tetragonal V2CoRu (space group P4/mmm) / DFT-LDA (remark: doubtful: it includes the strain energy of another functional's geometry) / mixing enthalpy with respect to Pm-3m VRu and Pm-3m VCo -1.719 meV/atom